Calculated properties

an isolated pair of neutral He and Mn atoms, lowest electronic state found, the interaction energy over the bare nuclei's repulsion | scalar-relativistic r2SCAN (remark: not checked against measurements) | screening function (2 Å apart) 0.00183 | screening function (2.2 Å apart) 0.00140 | screening function (2.4 Å apart) 0.00106 | screening function (2.6 Å apart) 0.000783 | screening function (2.8 Å apart) 0.000566 | screening function (3 Å apart) 0.000398